Calculated properties

crystal & symmetry & system & theory & remark & result \\
\hline
tetragonal Li$_{2}$YNpF$_{8}$ & I$\bar{4}$, no. 82 & 237Np Mössbauer effect & DFT-r2SCAN & - & Np IS vs. NpAl$_{2}$ 36 mm/s \\
rhombohedral TlGdS$_{2}$ & R$\bar{3}$m, no. 166 & - & r2SCAN+rVV10 & - & average electron effective mass 1.40 mₑ \\
tetragonal CaMg$_{8}$Cu$_{4}$ & I4/mmm, no. 139 & - & DFT-r2SCAN & - & 11 component of the elastic stiffness tensor in Voigt notation 119 GPa; 12 component of the elastic stiffness tensor in Voigt notation 17.0 GPa; 13 component of the elastic stiffness tensor in Voigt notation 30.5 GPa; 33 component of the elastic stiffness tensor in Voigt notation 103 GPa; 44 component of the elastic stiffness tensor in Voigt notation 19.5 GPa; 66 component of the elastic stiffness tensor in Voigt notation 16.0 GPa \\
rhombohedral PbHgO$_{3}$ & R$\bar{3}$, no. 148 & - & DFT-r2SCAN & - & average volume per atom 14.5 Å^3/atom \\
Y3Sc2Mg2 & Cmmm & - & DFT-r2SCAN & - & plasma frequency 1.79 eV; square root of the mean-square Fermi velocity 2.23 ×10⁵ m/s; ρ·λ 40.4 ×10⁻¹⁶ Ω m²; plasma frequency along the direction where it is lowest 1.02 eV; Drude plasma energy (maximum over directions) 2.65 eV; figure of merit ρλ along the optimal transport axis 21.3 ×10⁻¹⁶ Ω m² \\
monoclinic Rb$_{3}$Pr$_{2}$YSe$_{6}$ & C2/m, no. 12 & - & r2SCAN+rVV10 shifted to the HSE06 gap & - & refractive index n (λ → ∞) 2.27; ε$_{inf}$ 5.13; refractive index n (λ = 589 nm) 2.42; birefringence in the long-wavelength limit 0.118; double refraction for 589 nm light 0.165; Abbe value 10 \\
Sc6FeRh5 & Immm & - & DFT-r2SCAN & - & N(E$_{F}$) 0.26 per eV per atom \\
tetragonal ErNiB$_{4}$ & I4/mmm, no. 139 & - & DFT-r2SCAN & - & CIE 1976 lightness 75; CIELAB a* 0.00; CIE 1976 b* coordinate 6; chroma in the CIE L*a*b* colour space 6 \\
Pd3Sn4 & C2/m & - & DFT-r2SCAN & - & incompressibility 104 GPa \\
monoclinic Pd$_{8}$Ge$_{2}$As & C2/m, no. 12 & - & DFT-r2SCAN & - & CIE 1976 lightness 78; CIELAB a* -2; CIE 1976 b* coordinate 6; chroma in the CIE L*a*b* colour space 7 \\
orthorhombic ZrCrB$_{4}$ & Pbam, no. 55 & - & DFT-r2SCAN & - & abs(C$_{Q}$) for Cr 6.77 MHz; frequency of the uppermost Cr NQR line 3.70 MHz \\
rhombohedral SrPd$_{2}$Ga & R$\bar{3}$m, no. 166 & - & DFT-r2SCAN & - & rigidity modulus 38.3 GPa; Young's modulus of elasticity 101 GPa; ν 0.32; density 7.92 g/cc; bulk modulus 90.5 GPa; universal elastic anisotropy index 0.20 \\
tetragonal MgTaRh$_{2}$ & P4/mmm, no. 123 & - & DFT-r2SCAN & elastically unstable & 11 component of the elastic stiffness tensor in Voigt notation 157 GPa; 12 component of the elastic stiffness tensor in Voigt notation 188 GPa; 13 component of the elastic stiffness tensor in Voigt notation 116 GPa; 33 component of the elastic stiffness tensor in Voigt notation 194 GPa; 44 component of the elastic stiffness tensor in Voigt notation 63.9 GPa; 66 component of the elastic stiffness tensor in Voigt notation 94.3 GPa \\
rhombohedral Ba$_{3}$Cu$_{3}$Si$_{2}$ & R$\bar{3}$m, no. 166 & - & DFT-r2SCAN & metallic, and in good metals electrons carry most of the heat & electronic contribution to the thermal conductivity (WF law, PBEsol, 300 K) 11 W/(m·K); K/μ 2.39; longitudinal speed of sound 3.58 km/s; speed of sound (transverse waves) 1.86 km/s; average sound velocity 2.08 km/s; θ$_{Debye}$ 212 K; minimal lattice thermal conductivity (k$_{min}$) 0.48 W/(m·K) \\
tetragonal Sr$_{2}$Cu$_{2}$CoO$_{2}$Se$_{2}$ & I4/mmm, no. 139 & - & DFT-r2SCAN & - & formation enthalpy -1.52 eV per atom \\
monoclinic SrBiBS$_{4}$ & C2/m, no. 12 & - & r2SCAN+rVV10 & - & Bi 6s orbital occupancy per atom 1.9; DOS-weighted average of E − E$_{VBM}$ over occupied Bi 6s states -9.96 eV; Bi 6p orbital occupancy per atom 2.2; B 2p orbital occupancy per atom 2.3; S 3p orbital occupancy per atom 4.7; DOS-weighted average of E − E$_{VBM}$ over occupied S 3p states -2.28 eV \\
triclinic C$_{36}$H$_{34}$N$_{2}$NiO$_{6}$ & P$\bar{1}$, no. 2 & - & r2SCAN+rVV10 & - & average QTAIM atomic volume of N 11.3 Å^3; average QTAIM atomic volume of H 6.5 Å^3; average QTAIM atomic volume of Ni 9.9 Å^3; average QTAIM atomic volume of C 10.3 Å^3; average QTAIM atomic volume of O 15.7 Å^3 \\
Zr2RhCu & Amm2 & - & DFT-r2SCAN & - & ρ × λ (worst axis) 17.7 ×10⁻¹⁶ Ω m² \\
rhombohedral Rb$_{4}$KCe$_{3}$Se$_{8}$ & R$\bar{3}$m, no. 166 & - & r2SCAN+rVV10 & - & average QTAIM atomic volume of Rb 29.3 Å^3; average QTAIM atomic volume of K 19.4 Å^3; average QTAIM atomic volume of Ce 20.6 Å^3; average QTAIM atomic volume of Se 40.4 Å^3 \\
monoclinic AgPtCl$_{2}$F$_{4}$ & C2/m, no. 12 & - & DFT-r2SCAN & - & saturation magnetisation μ_0M_s 0.085 T; DOS spin polarization at E$_{F}$ -63 % \\
hexagonal FrAmO$_{2}$ & P6$_{3}$/mmc, no. 194 & - & DFT-r2SCAN & - & m(Am) 5.50 μB; m(O) -0.06 μB \\
tetragonal Sc$_{2}$Zr$_{8}$O$_{19}$ & P$\bar{4}$m2, no. 115 & - & DFT-r2SCAN & - & DOS effective mass m$_{d}$* of the conduction band 1.1 mₑ; conduction band effective density of states N$_{c}$ at room temperature 2.9e+19 cm⁻³; CB1–CB2 separation 1.35 eV; effective mass of a hole (m*$_{h}$) 6.5 mₑ; density of states effective mass of holes 6.8 mₑ; VB effective density of states at room temperature 4.4e+20 cm⁻³ \\
Co3Ge4 & Pnma & - & DFT-r2SCAN & - & average volume per atom 13.5 Å^3/atom \\
monoclinic C$_{16}$H$_{19}$BrN$_{2}$O$_{2}$ & P2$_{1}$, no. 4 & - & r2SCAN+rVV10 & - & distance to the convex hull 199 meV atom⁻¹; E$_{coh}$ 4.77 eV per atom; density 1.63 g/cc \\
orthorhombic MnAgZn$_{3}$ & Cmcm, no. 63 & - & DFT-r2SCAN & - & Mn 3d orbital occupancy per atom 5.7; band center ε_3d − E$_{F}$ of occupied Mn states -3.16 eV; Ag 4d orbital occupancy per atom 9.9; band center ε_4d − E$_{F}$ of occupied Ag states -5.27 eV; Zn 3d orbital occupancy per atom 10; band center ε_3d − E$_{F}$ of occupied Zn states -7.79 eV \\
monoclinic Sr$_{4}$Zr$_{4}$O$_{11}$ & Pm, no. 6 & - & r2SCAN shifted to the HSE06 gap & - & principal index of refraction at λ = 589 nm with vibration direction 19° from c 1.94; RI at 589 nm (vibration direction 19° from a) 2.01; refractive index n$_{b}$ at 589 nm 2.48 \\
hexagonal TiPo & P6$_{3}$/mmc, no. 194 & - & DFT-r2SCAN & - & average QTAIM atomic volume of Ti 14.2 Å^3; average QTAIM atomic volume of Po 38.2 Å^3 \\
tetragonal Hf$_{2}$TiNi$_{9}$ & P4/mmm, no. 123 & - & DFT-r2SCAN & - & average net Bader charge per Hf atom 1.61 e; average net Bader charge per Ti atom 1.47 e; average net Bader charge per Ni atom -0.52 e \\
monoclinic CaUGe$_{2}$O$_{7}$ & C2, no. 5 & - & r2SCAN+U & - & average electron effective mass 14.00 mₑ \\
orthorhombic SrCa$_{3}$Ru$_{2}$O$_{8}$ & Iba2, no. 45 & - & DFT-r2SCAN & - & average net Bader charge per Sr atom 1.58 e; average net Bader charge per Ca atom 1.59 e; average net Bader charge per Ru atom 1.82 e; average net Bader charge per O atom -1.25 e \\
orthorhombic Tl$_{2}$InI$_{3}$ & Immm, no. 71 & - & DFT-HSE06 & - & calculated band gap E$_{g}$ 2.10 eV \\
Sr2Ir3Al9 & Cmcm & - & DFT-r2SCAN & - & 11 component of the elastic stiffness tensor in Voigt notation 233 GPa; 12 component of the elastic stiffness tensor in Voigt notation 79.0 GPa; 13 component of the elastic stiffness tensor in Voigt notation 38.4 GPa; 22 component of the elastic stiffness tensor in Voigt notation 235 GPa; 23 component of the elastic stiffness tensor in Voigt notation 58.5 GPa; 33 component of the elastic stiffness tensor in Voigt notation 192 GPa \\